DFT results

With HSE06 ΔSCF on r2SCAN+rVV10 geometries, we obtain for a surface Al atom (bonded to 3 O, and to N of the adsorbate; 0.5 Å above the adsorbate-free surface's top heavy atom) beside the adsorbed product of the step SiMe2(NMe2)2 → SiMe2(NMe2)* + NMe2* on bare α-Al2O3(0001) (coverage 0.73 per nm²) (remark: its lab check passed, but had no case like this; its calibration, in a metal, may not carry over; the product may have lower forms) a core-level Al 2p3/2 binding energy (from the vacuum level of the adsorbate-free surface, calibrated to one measured line) of 77.07 eV.

Calculations on a surface Al atom (bonded to 4 N; 2.7 Å below the surface's top heavy atom; one of 6 alike) of AlN(101̄0) with one NH₂ on each surface Al atom and one H on each surface N atom with r2SCAN ΔSCF on r2SCAN+rVV10 geometries (remark: its lab check passed, but had no case like this; its calibration, in a metal, may not carry over) yield a core-level Al 2p3/2 binding energy (from the vacuum level, calibrated to one measured line) of 77.59 eV.

With r2SCAN ΔSCF on r2SCAN+rVV10 geometries, we obtain for a surface Al atom (bonded to 9 Al, and to Si of the adsorbate; 0.2 Å above the adsorbate-free surface's top heavy atom) beside reacted SiCl4 (split into Cl3Si (on Al) and Cl (on Al)) on uncovered (111) face of aluminum (coverage 0.91 × 10¹⁴ cm⁻²) (remark: its lab check passed, but had no case like this; other products may be lower) a core-level Al 2p3/2 binding energy (from the Fermi level, calibrated to one measured line) of 72.58 eV, a core-level Al 2p3/2 binding-energy shift (relative to the substrate's own line) of -0.07 eV, an initial-state part of the Al 2p3/2 shift (relative to the substrate's own line) of -0.09 eV and a final-state (screening) part of the Al 2p3/2 shift (relative to the substrate's own line) of 0.02 eV.

With RPBE ΔSCF on r2SCAN+rVV10 geometries, we obtain for a surface Al atom (bonded to 6 Ni and 3 Al, and to O and C of the adsorbate; 0.1 Å above the adsorbate-free surface's top heavy atom; one of 2 alike) beside intact adsorbed Mo(CO)6 on bare NiAl (110) substrate (coverage 1.08 × 10¹⁴ cm⁻²) (remark: its lab check passed, but had no case like this; its calibration, in a metal, may not carry over; at best metastable, as a reacted form is lower) a core-level Al 2p3/2 binding energy (from the Fermi level, calibrated to one measured line) of 73.02 eV.

With r2SCAN ΔSCF on r2SCAN+rVV10 geometries, we obtain for an Al atom (in C4H10AlO; bonded to O and C, and to O of the surface) of reacted AlMe2(OiPr) (split into C4H10AlO (on O) and CH3 (on Si)) on amorphous SiO₂ with a surface OH density of 4.1 nm⁻² (coverage 0.69 × 10¹⁴ cm⁻²) (remark: its lab check passed, but had no case like this; one small patch, and a learned potential made the glass; the surface is metastable, as it has a lower form; its calibration, in a metal, may not carry over; other products may be lower) a core-level Al 2p3/2 binding energy (from the vacuum level of the adsorbate-free surface, calibrated to one measured line) of 80.29 eV.

With r2SCAN ΔSCF on r2SCAN+rVV10 geometries, we obtain for an Al atom (bonded to O and 2 C, and to Co of the surface) of intact adsorbed AlMe2(OiPr) on bare CoSi2(111), ending in a Si-Co-Si trilayer (coverage 0.91 per nm²) (remark: its lab check passed, but had no case like this; its calibration, in a metal, may not carry over; at best metastable, as a reacted form is lower) a core-level Al 2p3/2 binding energy (from the Fermi level, calibrated to one measured line) of 72.47 eV.

With RPBE ΔSCF on r2SCAN+rVV10 geometries, we obtain for a surface Al atom (bonded to 6 Ru and 3 Al, and to O of the adsorbate; level with the adsorbate-free surface's top heavy atom) beside reacted N2O (split into N2 (on Ru) and O (on Al and Ru)) on bare RuAl(110) (coverage 1.00 per nm²) (remark: its lab check passed, but had no case like this; its calibration, in a metal, may not carry over; other products may be lower) a core-level Al 2p3/2 binding energy (from the Fermi level, calibrated to one measured line) of 72.14 eV.

With HSE06 ΔSCF on r2SCAN+rVV10 geometries, we obtain for an Al atom (bonded to H and 2 C, and to O of the surface) of intact adsorbed AlHMe2 on Si(100)-(2×1), with one OH and one H on each dimer, and every OH on the same side of the row (coverage 0.85 per nm²) (remark: its lab check passed, but had no case like this; its calibration, in a metal, may not carry over) a core-level Al 2p3/2 binding energy (from the vacuum level of the adsorbate-free surface, calibrated to one measured line) of 77.06 eV.

Calculations on an Al atom (bonded to 2 C and Cl, and to O of the surface) of intact adsorbed AlMe2Cl on bare MgO(100) (coverage 0.71 per nm²) with HSE06 ΔSCF on r2SCAN+rVV10 geometries (remark: its lab check passed, but had no case like this; its calibration, in a metal, may not carry over) yield a core-level Al 2p3/2 binding energy (from the vacuum level of the adsorbate-free surface, calibrated to one measured line) of 77.50 eV.

Calculations on an Al atom (in CH3Al; bonded to C, and to 3 Co of the surface) of reacted AlMe2Cl (split into CH3Al (on Co), CH3 (on Co) and Cl (on Co)) on uncovered (0001) face of cobalt (coverage 1.19 × 10¹⁴ cm⁻²) with r2SCAN ΔSCF on r2SCAN+rVV10 geometries (remark: its lab check passed, but had no case like this; its calibration, in a metal, may not carry over; other products may be lower) yield a core-level Al 2p3/2 binding energy (from the Fermi level, calibrated to one measured line) of 72.47 eV.